Within HSE06's gap, shifted by Allen-Heine-Cardona theory (r2SCAN) and a learned potential's expansion (of a structure that only it relaxed), 2H-YCuO<sub>2</sub> [P6<sub>3</sub>/mmc] is found to have a renormalized bandgap at 300 K with phonons from r²SCAN of 3.53 eV.
Within r2SCAN+rVV10, anorpiment (diarsenic trisulfide) is found to have a κ<sub>L</sub> along the highest-κ direction at 300 K (r2SCAN, BTE) of 2.03 W m⁻¹ K⁻¹.